{"formula": "MnRhPtAl", "sg": "F-43m", "case": "(110) surface, 8.6 Å film", "xc": "r2SCAN meta-GGA", "surface energy per unit area [J m-2]": 1.81}
{"formula": "Sr6GeO8", "sg": "Fm-3m", "xc": "r2SCAN+D3(BJ)-ATM", "ΔEf [eV atom⁻¹]": -2.78}
{"formula": "NbWSe2Te2", "sg": "Cm", "case": "selenium-site bismuth (Bi(Se)) (site 1 of 4), 25% Bi doping", "xc": "r2SCAN meta-GGA", "remark": "doubtful: the average over energy may be far from the value at the Fermi level itself, and can even change the other way", "electronic DOS in a window of about ±0.4 eV centered on the Fermi energy [states/eV per atom]": 0.579}
{"formula": "MoP", "sg": "P3m1", "case": "As substituting for Mo, 1 in 18", "xc": "HSE06 hybrid DFT", "electronic DOS in a window of about ±0.4 eV centered on the Fermi energy [states/eV per atom]": 0.308}